DFT results

InGa2Sb3 (C222_1), (010) slab, 9.4-Å-thick slab | r2SCAN (remark: doubtful: the cells may differ in a second way, such as a distortion that only some of them made, so their differences needn't come from the stated change) | density of states within about 0.2 eV of the Fermi energy: 0.319 states/eV per atom
fluorite calcium fluoride, (311) slab, 9.8-Å-thick slab | SG4 (remark: doubtful: it includes the strain energy of another functional's geometry) | surface energy σ: 0.87 J m-2; vs experimental value: CaF2 (Fm-3m): surface energy 0.45 J/m² (experimental)
Pd2Sn (P-62m), neutral missing Pd atom (V_Pd) (13-fold site), 27-atom supercell, Sn-rich conditions | PBEsol | formation energy E_f: 0.44 eV
Mn3Ga4 (R-3m), (0001) slab, 13.0-Å-thick slab | PBEsol | average nearest-neighbor distance ⟨dNN⟩: 2.468 Å | height difference between the highest and lowest nuclei in the film: 11.43 Å | shortest nearest-neighbor distance: 2.420 Å
SrPdIn (Pnma) | SOGGA11 | density of states within about 0.4 eV of the Fermi energy: 0.530 states/eV per atom
Cu5Si2S7 (C2), neutral S self-interstitial (S_i), supercell size: 28 atoms | r2SCAN | density of states within about 0.4 eV of the Fermi energy: 0.379 states/eV per atom
LaScGe2O7 (C2), neutral missing O atom (V_O) (site 2 of 4), supercell size: 33 atoms | HSE06 | largest atomic shift in the host crystal: 0.221 Å
Sr4IrPd (C2/c) | MS-B86bl | density of states within about 0.4 eV of the Fermi energy: 0.494 states/eV per atom